With r²SCAN, we obtain for NdMn2Si2 (I4/mmm) an absorption of a small sphere in water (400 to 700 nm) of 12 μm²/μm³ and an absorption of a small sphere in water (700 to 1350 nm) of 4.6 μm²/μm³.
Calculations on Sc4Ni2PdCu (R-3m) with r²SCAN yield an absorption of a small sphere in water (400 to 700 nm) of 24 μm²/μm³ and an absorption of a small sphere in water (700 to 1350 nm) of 8.8 μm²/μm³.
With r²SCAN, we obtain for FePt6Ag (P4/mmm) an absorption of a small sphere in water (400 to 700 nm) of 11 μm²/μm³ and an absorption of a small sphere in water (700 to 1350 nm) of 2.5 μm²/μm³.
With r²SCAN, we obtain for IrSnP (P21/c) an absorption of a small sphere in water (400 to 700 nm) of 11 μm²/μm³ and an absorption of a small sphere in water (700 to 1350 nm) of 7.5 μm²/μm³.
Calculations on InZrS2 (P3m1) with r2SCAN+rVV10 yield an absorption of a small sphere in water (400 to 700 nm) of 19 μm²/μm³ and an absorption of a small sphere in water (700 to 1350 nm) of 12 μm²/μm³.
Calculations on Ta2NbTe6 (C2/m) with r2SCAN+rVV10 yield an absorption of a small sphere in water (400 to 700 nm) of 12 μm²/μm³ and an absorption of a small sphere in water (700 to 1350 nm) of 6.7 μm²/μm³.
With r²SCAN, we obtain for LaPd4Si2 (P42/mnm) an absorption of a small sphere in water (400 to 700 nm) of 19 μm²/μm³ and an absorption of a small sphere in water (700 to 1350 nm) of 5.6 μm²/μm³.
With r2SCAN+rVV10, we obtain for Sr2PdAu3Sb4 (P-4m2) an absorption of a small sphere in water (400 to 700 nm) of 17 μm²/μm³ and an absorption of a small sphere in water (700 to 1350 nm) of 7.9 μm²/μm³.
With r²SCAN, we obtain for BaMgAg2Zn (Imm2) an absorption of a small sphere in water (400 to 700 nm) of 29 μm²/μm³ and an absorption of a small sphere in water (700 to 1350 nm) of 3.5 μm²/μm³.
Calculations on CaMgPt (Pnma) with r²SCAN yield an absorption of a small sphere in water (400 to 700 nm) of 25 μm²/μm³ and an absorption of a small sphere in water (700 to 1350 nm) of 5.7 μm²/μm³.
Calculations on Ti4SnBiN2 (P-6m2) with r²SCAN yield an absorption of a small sphere in water (400 to 700 nm) of 17 μm²/μm³ and an absorption of a small sphere in water (700 to 1350 nm) of 4.8 μm²/μm³.
Calculations on Sr2IrO4 (I41/acd) with r²SCAN yield an absorption of a small sphere in water (400 to 700 nm) of 11 μm²/μm³ and an absorption of a small sphere in water (700 to 1350 nm) of 10 μm²/μm³.
With r2SCAN+rVV10, we obtain for Na2Po5 (C2/m) an absorption of a small sphere in water (400 to 700 nm) of 20 μm²/μm³ and an absorption of a small sphere in water (700 to 1350 nm) of 2.8 μm²/μm³.
Calculations on Ni2Pt3Zn (P4/mmm) with r²SCAN yield an absorption of a small sphere in water (400 to 700 nm) of 14 μm²/μm³ and an absorption of a small sphere in water (700 to 1350 nm) of 4.0 μm²/μm³.
With r²SCAN, we obtain for Au4AlSn5 (C2/m) an absorption of a small sphere in water (400 to 700 nm) of 12 μm²/μm³ and an absorption of a small sphere in water (700 to 1350 nm) of 3.0 μm²/μm³.
With r²SCAN, we obtain for PrIrIn5 (P4/mmm) an absorption of a small sphere in water (400 to 700 nm) of 14 μm²/μm³ and an absorption of a small sphere in water (700 to 1350 nm) of 5.6 μm²/μm³.
Calculations on In6SnBi2 (Amm2) with r2SCAN+rVV10 yield an absorption of a small sphere in water (400 to 700 nm) of 7.6 μm²/μm³ and an absorption of a small sphere in water (700 to 1350 nm) of 2.3 μm²/μm³.
With r²SCAN, we obtain for ScPd6Sn (P4/mmm) an absorption of a small sphere in water (400 to 700 nm) of 12 μm²/μm³ and an absorption of a small sphere in water (700 to 1350 nm) of 3.2 μm²/μm³.
Calculations on Rh2InSn (P4/mmm) with r²SCAN yield an absorption of a small sphere in water (400 to 700 nm) of 18 μm²/μm³ and an absorption of a small sphere in water (700 to 1350 nm) of 7.5 μm²/μm³.
With r²SCAN, we obtain for Sc5GeO5 (C2/m) an absorption of a small sphere in water (400 to 700 nm) of 8.9 μm²/μm³ and an absorption of a small sphere in water (700 to 1350 nm) of 10 μm²/μm³.
With r²SCAN, we obtain for YAgAu2Al2 (P-3m1) an absorption of a small sphere in water (400 to 700 nm) of 24 μm²/μm³ and an absorption of a small sphere in water (700 to 1350 nm) of 4.3 μm²/μm³.
Calculations on ScMg2TiCu4 (P4/mmm) with r²SCAN yield an absorption of a small sphere in water (400 to 700 nm) of 22 μm²/μm³ and an absorption of a small sphere in water (700 to 1350 nm) of 7.2 μm²/μm³.
Calculations on InTi4N2S (P-6m2) with r²SCAN yield an absorption of a small sphere in water (400 to 700 nm) of 17 μm²/μm³ and an absorption of a small sphere in water (700 to 1350 nm) of 5.3 μm²/μm³.
Calculations on TiFeSi (Amm2) with r²SCAN yield an absorption of a small sphere in water (400 to 700 nm) of 13 μm²/μm³ and an absorption of a small sphere in water (700 to 1350 nm) of 4.4 μm²/μm³.